Simulation summary

When CoCuSb in F$\bar{4}$3m, #216 is calculated with LDA, the volume is 15.8 Å³ per atom. When Ni6In2SnSb in Pmm2 is calculated with r²SCAN, the energy of formation is -0.12 eV per atom. When IrPtNi$_{2}$Al$_{4}$ in I4mm, #107 is calculated with GGA-PBEsol, the density of states within about 0.2 eV of the Fermi level is 0.453 states/eV per atom, the shear modulus (Hill average) is 61.36 GPa, the Young's modulus (Hill average) is 166.6 GPa, the elastic constant C11 is 305.1 GPa, the elastic constant C12 is 100.2 GPa and the elastic constant C13 is 179.8 GPa. When Cs3TaSe4 in I-42m is calculated with LDA, the energy of formation is -1.10 eV per atom.